formula; symmetry; system; method; remark; result
VGaF6; R-3; -; DFT-r2SCAN; -; computed VBM–CBM gap 1.1 eV
Na; Im-3m; -2.25% biaxial strain in the (111) plane, other dimensions held; DFT-PBEsol; -; "in-plane ρλ product 13.53 10⁻¹⁶ Ω m²; c-axis resistivity–mean free path product 13.54 10⁻¹⁶ Ω m²; elastic strain energy 2.075 meV per atom; average in-plane normal stress (+ tensile, − compressive) -0.453 GPa"
Mn3HgTe4; P1; -1.5% uniaxial strain along [010]; PBEsol+DMFT; -; computed VBM–CBM gap 0.9 eV
HfTi2GeC4; P3m1; -; DFT-PBEsol; doubtful; "average high-frequency dielectric constant 18.53; static refractive index n(0) averaged over directions 4.305"
CaS2; I4/mcm; -; rMS-RPBEl; -; orientationally averaged effective hole mass (harmonic average) 0.505 m₀
CaLaIr; I4mm; -; DFT-r2SCAN; -; "orientationally averaged unscreened plasma frequency 2.842 eV; ωp (basal plane) 3.248 eV; unscreened plasma frequency along c 1.770 eV; product of resistivity and electron mean free path, averaged over directions 27.82 10⁻¹⁶ Ω m²; in-plane ρλ product 21.33 10⁻¹⁶ Ω m²; c-axis resistivity–mean free path product 71.13 10⁻¹⁶ Ω m²"
ScIn2AlN4; Cmmm; at 3 GPa; OFR2; -; computed VBM–CBM gap 1.2 eV
CaAgSiGe2; I4mm; -; PET-OMat-S (machine-learned potential); without LO-TO splitting; top zone-centre optical mode 333 cm-1